{"formula": "GaAl2BN4", "sg": "Ama2", "xc": "PBE+D3(BJ)", "remark": "doubtful: it includes the strain energy of another functional's geometry", "relative energy E_rel (reference: I-4 ordering) [meV atom⁻¹]": 5.429}
{"formula": "orthorhombic W4Mo", "sg": "Fmmm", "case": "(100) in-plane biaxial strain of -1.5%, no out-of-plane cell relaxation", "xc": "PET-MAD-S 1.6 (machine-learned potential)", "E_strained − E_unstrained [meV atom⁻¹]": 12.11, "mean in-plane stress σ_∥ (positive = tensile) [GPa]": -8.371}
{"formula": "trigonal ScGe2SbTe5", "sg": "P3m1", "case": "under biaxial strain of -1% in the (0001) plane", "xc": "rev-vdW-DF2", "E_strained − E_unstrained [meV atom⁻¹]": 1.613, "mean in-plane stress σ_∥ (positive = tensile) [GPa]": -0.858}
{"formula": "La2ScTaO7", "sg": "Cmmm", "xc": "PBE", "theoretical energy band gap [eV]": 2.70}
{"formula": "B2 AuMg", "xc": "MS2", "density of states N(E) averaged over approximately E_F ± 0.2 eV [states/eV per atom]": 0.279}
{"formula": "tetragonal BaSrZr2O6", "sg": "P4/mmm", "case": "under an applied pressure of 6 GPa", "xc": "HSE06@PBE", "theoretical energy band gap [eV]": 5.16}
{"formula": "tetragonal Ba2MnReSb4", "sg": "I-4m2", "case": "[110] axis strained uniaxially by +0.75%", "xc": "PBE", "volume per atom [Å^3/atom]": 29.5}
{"formula": "rhombohedral HfTaCN", "sg": "R3m", "xc": "PBEsol", "density of states N(E) averaged over approximately E_F ± 0.2 eV [states/eV per atom]": 0.289, "mean Fermi velocity ⟨v_F⟩ [10⁵ m/s]": 7.845}
{"formula": "orthorhombic CaTi2O4", "sg": "Cmcm", "case": "[010] axis strained uniaxially by +0.8%", "xc": "PBE", "theoretical energy band gap [eV]": 0.00}
{"formula": "tetragonal Fe2CoNi", "sg": "I-4m2", "case": "[110] axis strained uniaxially by +1.2%", "xc": "PET-OMat-S (machine-learned potential)", "volume per atom [Å^3/atom]": 11.3}
{"formula": "orthorhombic MgHfFe2Pt2", "sg": "Imm2", "case": "(001) in-plane biaxial strain of +2%, no out-of-plane cell relaxation", "xc": "MACE-MPA-0 (machine-learned potential)", "E_strained − E_unstrained [meV atom⁻¹]": 14.02, "mean in-plane stress σ_∥ (positive = tensile) [GPa]": 6.691}
{"formula": "Sb4S3SeTe2", "case": "2D form, in-plane uniaxial ε = -2.4%, ⊥ shortest lattice translation", "xc": "PBE+D3(BJ)", "theoretical energy band gap [eV]": 0.74}